Formula	System	Theory	Remark	Average bond length for the stretching mode [Å]
low-cristobalite SiO$_2$(101) (single-silanol coverage: 4.9 nm⁻²)	band of the Si-O stretch of OH bonded to Si (mixed with the bend of OH bonded to Si; one mode per cell) at the reacting site after the step Hf-O-H* + SiH3(NiPr2) → Hf-O-SiH3* + HNiPr2 (earlier: HfCl4 binds at O-H and loses Cl as HCl, then H2O replaces the grafted group's Cl with OH, releasing HCl (three times)), supercell cross-section 1.6 nm²	GGA-PBEsol	the product may have lower forms	1.621
Si(110) slab with H atoms on the remaining surface sites	band of the Si-H stretch of SiH bonded to three Si (2 modes per cell) at the reacting site after the step SiH2Cl2(g) → SiH2Cl* + Cl* (at two bonded surface atoms (bare Ge and bare Ge)), supercell cross-section 1.3 nm²	rev-vdW-DF2	the product may have lower forms	1.502